* AuS2Br [C2221, no. 20]: HSE06+D3 calculated Eg (direct) 1.661 eV
* NbCoNiCu [Pmmm, no. 47]: LDA formation energy from the elements -0.04 eV per atom